Computed values

With rev-vdW-DF2, we obtain for Al-site Sn (site 9 of 9) in Al9 In1 Sb10 (space group P1, triclinic) (substituted fraction x = 1/18) a substitution energy of 1.1 eV.
With SevenNet-l3i5 (machine-learned potential), we obtain for Li substituting for Cd in Cd2GeAs4 (space group Pnma) (1 in 8) a substitution energy of -0.7 eV.
Calculations on Pd-site Cd in Pd1 Sc1 (space group Pm-3m, cubic) (substituted fraction x = 1/16) with r²SCAN+SOC yield a substitution energy of 1.4 eV.
Calculations on Co-site Al in B2 CoGa (substituted fraction x = 1/16) with N12 yield a substitution energy of 1.6 eV.
With SevenNet-0 (machine-learned potential), we obtain for Ru-site Ir in Mg1 Ru2 Sc3 (space group P4/mmm, tetragonal) (substituted fraction x = 1/8) a substitution energy of -1.1 eV.
With HSE06, we obtain for Hg-site In in spinel HgCr2O4 (substituted fraction x = 1/4) (remark: doubtful: it includes the strain energy of another functional's geometry) a substitution energy of -1.2 eV.
With rev-vdW-DF2, we obtain for Ni-site Cu (14-fold site) in Al4 Ni5 Sc1 (space group P4/mmm, tetragonal) (substituted fraction x = 1/20) (remark: doubtful: it includes the strain energy of another functional's geometry) a substitution energy of 0.9 eV.
With r²SCAN+rVV10, we obtain for Co-site Hf in cubic Laves phase TiCo2 (substituted fraction x = 1/16) a substitution energy of 1.0 eV.
Calculations on Cd substituting for Au in Be12Au (space group I4/mmm) (1 in 4) with SevenNet-l3i5 (machine-learned potential) yield a substitution energy of 1.1 eV.
With r²SCAN+D3(BJ), we obtain for Si substituting for Al in Hf2WAl3 (space group R-3m) (1 in 12) a substitution energy of -0.2 eV.
With BEEF-vdW, we obtain for S-site Se (next to 3 Hf and 3 Zr) in C2 Hf1 S2 Zr3 (space group P3m1, trigonal) (substituted fraction x = 1/8) a substitution energy of 0.9 eV.
Calculations on Bi substituting for Ge in CaB2GeO6 (space group R-3) (1 in 4) with MS-PBEl (remark: doubtful: it includes the strain energy of another functional's geometry) yield a substitution energy of 3.3 eV.